{"compound": "UIr3", "space_group": "Pm-3m", "system": "(111) slab", "method": "RPBE", "DFT (RPBE) adsorption energy for H* [eV]": -0.46, "DFT (RPBE) adsorption energy for S* [eV]": -2.027, "RPBE adsorption energy difference E_ads(H) − E_ads(S) [eV]": 1.56}
{"compound": "Sr2CaAlO4F", "space_group": "Fmmm", "system": "(111) slab", "method": "r2SCAN meta-GGA", "remark": "may be polar", "surface energy per unit area [J/m2]": 1.62}
{"compound": "Zr3Sn2", "space_group": "P4/mbm", "method": "r2SCAN meta-GGA", "ρ_calc [g cm⁻³]": 7.43, "energy relative to competing phases [meV per atom]": 65, "cohesive energy [eV atom⁻¹]": 5.29, "electronic DOS g(E_F) [per eV per atom]": 0.79}
{"compound": "CaGa2S4", "space_group": "P2_1/c", "system": "Be_{Ga}", "method": "the study of a defect (r2SCAN, along one configuration coordinate)", "defect emission linewidth (FWHM) at room temperature [eV]": 0.58, "defect Huang-Rhys factor S": 31.7}
{"compound": "TaRu3", "space_group": "Pm-3m", "method": "DFT (PBEsol)", "E_f [eV atom⁻¹]": -0.18}
{"compound": "MgAl2GeN4", "space_group": "I-42m", "method": "r2SCAN meta-GGA", "donor level depth E_C − E_D (hydrogenic model) [meV]": 77.1, "effective Bohr radius of a hydrogenic donor [Å]": 11.2, "effective static dielectric constant seen by a point charge": 8.3}
{"compound": "Mg2Ag5Ga3", "space_group": "P4/mmm", "system": "(210) slab", "method": "r2SCAN meta-GGA", "surface energy per unit area [J/m2]": 0.76}
{"compound": "FePd8", "space_group": "I4/mmm", "method": "r2SCAN meta-GGA", "net spin moment [μB per atom]": 0.70}
{"compound": "Y7V8TcO32", "space_group": "I-4", "method": "r2SCAN meta-GGA", "remark": "the magnetic order is undecided", "net spin moment [μB per atom]": 0.08}
{"compound": "Er2Rh2Th2HfO12", "space_group": "C2/m", "method": "r2SCAN meta-GGA", "shear modulus G [GPa]": 76, "Young's modulus [GPa]": 200}
{"compound": "Nb5B6", "space_group": "Cmmm", "system": "(111) slab", "method": "r2SCAN meta-GGA", "vacuum work function [eV]": 4.19}
{"compound": "ZrRhCu", "space_group": "Cmcm", "method": "r2SCAN meta-GGA", "net spin moment [μB per atom]": 0.00}
{"compound": "LaRh3Cu2", "space_group": "P6/mmm", "method": "r2SCAN+rVV10", "shear modulus G [GPa]": 65, "Young's modulus [GPa]": 171}
{"compound": "Sn3WO6", "space_group": "C2/c", "system": "(100) slab, slab: large", "method": "the study of adsorption in HSE06+D4 (starting from r2SCAN's structures)", "energy change on hydrogen adsorption using the HSE06 hybrid functional with Grimme's D4 dispersion [eV]": 0.30}
{"compound": "Li2Nb4O11", "space_group": "C2/c", "system": "(311) slab", "method": "r2SCAN meta-GGA", "surface energy per unit area [J/m2]": 0.91}
{"compound": "Gd6FeSb2", "space_group": "P-62m", "method": "r2SCAN meta-GGA", "largest atomic magnetic moment [Bohr magnetons]": 7.51, "μ_0M [T]": 2.12, "abs((N_↑ − N_↓)/(N_↑ + N_↓)) at E_F [%]": 35, "ferromagnetic stabilization energy relative to the lowest competing magnetic order [meV per magnetic atom]": -129}